{"compound": "w-boron nitride", "system": "+3.38% shear strain between [1-100] and [11-20]", "method": "GLLB-SC", "computed Eg [eV]": 7.52, "measured": "unstrained BN (h-BN, P63/mmc): band gap 6.1 eV"}
{"compound": "InN", "space_group": "F-43m", "method": "HSEsol", "computed Eg [eV]": 0.34, "measured": "band gap 0.61 eV (zincblende, direct)"}
{"compound": "NiPdSi", "space_group": "P3m1", "system": "+1.5% uniaxial strain along [1-100]", "method": "DFT-PBEsol", "computed Eg [eV]": 0.00}
{"compound": "ordered W0.5Mo0.5S0.75Te1.25", "space_group": "Pm", "method": "DFT (LDA)", "computed Eg [eV]": 0.67}
{"compound": "Ni3Pd3GeSi2", "space_group": "P-6", "system": "at 16 GPa", "method": "DFT (LDA)", "computed Eg [eV]": 0.00}
{"compound": "In6SbBi", "space_group": "P-6m2", "method": "HSE06+D3(BJ)", "computed Eg [eV]": 0.00}
{"compound": "ordered Cd0.5Hg0.5S0.5Se0.5", "space_group": "R3m", "system": "+0.8% uniaxial strain along [0001]", "method": "LAK", "computed Eg [eV]": 0.34}
{"compound": "TiNb3O8", "space_group": "C222", "method": "BLYP", "computed Eg [eV]": 0.00}
{"compound": "β-SnSe", "space_group": "Cmcm", "method": "r²SCAN+rVV10", "computed Eg [eV]": 0.35, "measured": "SnSe (α, Pnma): band gap 0.86 eV"}
{"compound": "CSi9", "space_group": "I-4", "system": "+3% shear strain between [100] and [001]", "method": "rSCAN", "computed Eg [eV]": 0.76}
{"compound": "14H-silicon carbide", "space_group": "P3m1", "system": "-0.75% biaxial strain in the (10-10) plane", "method": "PBE0@PBE", "computed Eg [eV]": 3.33, "measured": "unstrained SiC (3C): band gap 2.3 eV (indirect; same value listed for 0 K and room temperature)"}
{"compound": "ordered Sn0.5Si0.5C", "space_group": "P-4m2", "system": "-3% biaxial strain in the (110) plane", "method": "GW (G0W0@PBE)", "computed Eg [eV]": 1.43}
{"compound": "Sn3TiO8", "space_group": "I-42m", "method": "PW91", "computed Eg [eV]": 1.70}
{"compound": "BeCo2O3", "space_group": "Imm2", "system": "-3% biaxial strain in the (001) plane", "method": "WC", "computed Eg [eV]": 0.00}
{"compound": "cubic perovskite AlBiO3", "method": "HSE06@PBE", "computed Eg [eV]": 2.98}
{"compound": "RuLaKO4", "space_group": "I4mm", "method": "DFT-PBEsol", "computed Eg [eV]": 0.00}